DFT results

| Compound | Space group | System | Method | Remark | Result |
|---|---|---|---|---|---|
| hexagonal HfTaWC | P-6m2 | - | LAK | - | DOS within ~0.2 eV of E_F 0.717 states/eV per atom |
| orthorhombic RuMnO4 | Cmmm | - | PBE | doubtful | a 6.342 Å; lattice parameter b 6.412 Å; cell length c 2.982 Å; crystal density 6.026 g/cm3; mean nearest-neighbour (NN) spacing 1.921 Å |
| rhombohedral V2Nb3Ta2C7 | R3m | -2% uniaxial deformation along [0001] | PBEsol | - | calculated bandgap energy 0.00 eV |
| monoclinic AuIn4 | C2/m | -1% (100) biaxial strain | MS2 | - | DOS within ~0.2 eV of E_F 0.391 states/eV per atom |